Task: estimate the DFT (PBE) result for Co1 Ge1 Ni1 Si1 (P2_1/m) (ε = +2.25% along [001], all other strain components zero).
Answer: density of states N(E) averaged over approximately EF ± 0.2 eV 0.385 states/eV per atom

Q: What does DFT (PBEsol) give for As1 Pt2 Sb1 (P-6m2) ((0001) biaxial strain, ε = -2%)?
A: The (0001) out-of-plane strain is 2.253 %.

Q: What does GFN1-xTB (tight binding) give for Al1 Ga1 In2 P4 (P-4m2) ((001) biaxial strain, ε = -0.5%)?
A: The total energy per atom referenced to zero strain is 0.348 meV per atom and the half-trace of the in-plane stress tensor (compression negative) is -0.471 GPa.

Q: What does PBE+D3(BJ) give for GeSi3O8 (P3) (+0.8% uniaxial strain along [0001])?
A: The calculated energy band gap is 4.7 eV.

Q: What does PET-OMat-S (machine-learned potential) give for Al2 N1 P1 (R3m) (uniaxial strain ∥ [1-100]: +0.8%)?
A: The mean atomic volume is 15 Å3/atom.

Task: estimate the HSE06 hybrid DFT result for InAl2GaP3Sb (P1).
Answer: calculated energy band gap 1.5 eV

Q: What does DFT (PBEsol) give for K3 O8 Ta1 (I-42m)?
A: The electron effective mass is 1.47 mₑ.

Q: What does DFT (PBEsol) give for Ge1 N2 Zn1 (P-6m2)?
A: The density of states N(E) averaged over approximately EF ± 0.2 eV is 0.221 states/eV per atom and the ⟨vF⟩ is 3.317 10⁵ m/s.

Task: estimate the r2SCAN meta-GGA result for Ag1 Cu1 Ir1 (P3m1).
Answer: density of states N(E) averaged over approximately EF ± 0.2 eV 0.699 states/eV per atom

Q: What does DFT (PBE) give for wurtzite CdSe (uniaxial strain ∥ [0001]: -1%)?
A: The total energy per atom referenced to zero strain is 0.518 meV per atom and the applied uniaxial stress (σ > 0 for tension) is -0.536 GPa.

Q: What does CHGNet 0.3.0 (machine-learned potential) give for Cu1 Zr1 (Pm-3m) ((001) biaxial strain, ε = +1.5%)?
A: The mean atomic volume is 18 Å3/atom.

Task: estimate the DFT-LDA result for Cd1 Hg1 I4 (P-4m2).
Answer: electron effective mass 0.20 mₑ

Q: What does DFT-LDA give for Al1 O3 Sc1 (R32) (uniaxial strain ∥ [0001]: +2%)?
A: The electron effective mass is 1.74 mₑ.

Q: What does DFT (PBE) give for fluorite-type BaF2?
A: The crystal density is 4.720 g/cm³, the mean nearest-neighbour (NN) spacing is 2.716 Å, the cell parameter a is 6.272 Å and the average Ba-site bond length (8 nearest neighbors) is 2.716 Å.
In experiments on it, the density is 4.9 g/cm³ (CaF2 type, powder, 300 K, X-ray diffraction) and a = 6.2 Å (298 K).

Q: What does HSE06@PBE give for As1 Ga1 In1 P1 (I2_12_12_1) (uniaxial strain ∥ [010]: -1.5%)?
A: The calculated energy band gap is 1.1 eV.

Task: estimate the DFT (PBEsol) result for Ga1 In1 O4 Zn1 (R3m) (uniaxial strain ∥ [0001]: -3%).
Answer: total energy per atom referenced to zero strain 5.929 meV per atom and applied uniaxial stress (σ > 0 for tension) -5.178 GPa

Task: estimate the DFT (PBE) result for Ba4 O15 Pb1 Ti5 (P4/mmm) (uniaxial strain ∥ [110]: -1%).
Answer: mean atomic volume 13 Å3/atom

Task: estimate the DFT (PBE) result for MoNbAl4 (P2) (at 7.5 GPa).
Answer: cell parameter a 4.848 Å, b-axis lattice constant 6.830 Å, cell length c 8.367 Å, crystal density 5.337 g/cm³, mean nearest-neighbour (NN) spacing 2.622 Å and min. Mo–1NN distance 2.593 Å

Q: What does DFT (PBE) give for Ge1 In8 O16 Si1 (P-1) (under an applied pressure of 6 GPa) (remark: doubtful)?
A: The directionally averaged hole effective mass (harmonic mean) is 4.736 mₑ.

Task: estimate the r2SCAN meta-GGA result for Ga4PAs2Sb (Pmm2) (remark: without LO-TO splitting).
Answer: highest Γ-point phonon frequency 354 cm^-1

Q: What does DFT (PBE) give for Ge1 Mo1 Si3 Ta1 (Amm2)?
A: The mean atomic volume is 15 Å3/atom.

Task: estimate the DFT-LDA result for Mo4 S1 Se6 Te1 (Pm).
Answer: calculated lowest direct bandgap 0.976 eV

Q: What does DFT (PBE) give for As1 Ga2 Sb1 (Pmc2_1) (uniaxial strain ∥ [100]: +2%)?
A: The maximum first-shell As–neighbour separation r_max is 2.551 Å and the strain averaged over the two transverse directions is -0.444 %.

Q: What does r2SCAN meta-GGA give for bcc Fe (Im-3m)?
A: The density of states N(E) averaged over approximately EF ± 0.2 eV is 0.749 states/eV per atom, the ⟨vF⟩ is 4.411 10⁵ m/s, the spin polarisation in the vicinity of the Fermi level is -67.59 %, the VRH shear modulus G is 66.58 GPa, the VRH-averaged elastic modulus E is 177.7 GPa and the elastic tensor component C11 is 227.3 GPa.
Measurements on it find a shear modulus of 82 GPa (α bcc), a Young's modulus of 207 GPa (α, bcc, 298 K) and a C11 of 237 GPa (α, bcc, single crystal, 298 K).

Q: What does DFT (PBE) give for Bi1 Fe1 Mn1 O6 Sr1 (R3) (uniaxial strain ∥ [0001]: -4.5%)?
A: The largest atomic spin magnetic moment is 3.813 Bohr magnetons, the total energy per atom referenced to zero strain is 15.09 meV per atom and the applied uniaxial stress (σ > 0 for tension) is -8.800 GPa.

Task: estimate the DFT (PBEsol) result for Fe2Ga (Cmmm) (remark: doubtful).
Answer: cell length c 2.505 Å and min. Ga–1NN distance 2.505 Å

Task: estimate the SevenNet-l3i5 (machine-learned potential) result for Ge1 Hg1 Mg1 O6 Sn1 (R3).
Answer: minimum optical phonon frequency ω_min at the Γ point (imaginary modes negative) 77.73 cm^-1

Task: estimate the DFT (PBEsol) result for Co3 Ge4 Ni4 (P3m1).
Answer: mean atomic volume 12 Å3/atom

Task: estimate the PET-OMAD-S+D3(BJ) (machine-learned potential) result for Cl1 Hf1 N1 (R-3m) ((0001) biaxial strain, ε = +0.8%).
Answer: mean atomic volume 16 Å3/atom

Q: What does SevenNet-l3i5 (machine-learned potential) give for Cr2 K3 Na1 O8 (P-3m1) (uniaxial strain ∥ [0001]: -1%)?
A: The total energy per atom referenced to zero strain is 0.298 meV per atom and the applied uniaxial stress (σ > 0 for tension) is -0.579 GPa.

Q: What does PBE0@PBE give for Li2HCl (R-3m)?
A: The calculated lowest direct bandgap is 5.797 eV.

Q: What does DFT (PBEsol) give for Ge1 Mo1 Si3 Ti3 (Pm) ((001) biaxial strain, ε = -2%)?
A: The maximum first-shell Ti–neighbour separation r_max is 2.965 Å and the (001) out-of-plane strain is 2.166 %.